When a surface Pt atom (bonded to 9 Pt, and to Si of the adsorbate; 0.2 Å above the adsorbate-free surface's top heavy atom) beside the adsorbed product of the step SiHMe3 → SiMe3* + H* on Pt(111) (clean surface) (at a coverage of 0.94/nm²) is calculated with r²SCAN+rVV10 (remark: the program warned about the relaxation's electronic state; the product may have lower forms), the Pt-Pt bond length (min) is 2.76 Å, the d_max(Pt–Pt) is 2.92 Å and the Pt–Si(ads) bond length is 2.35 Å.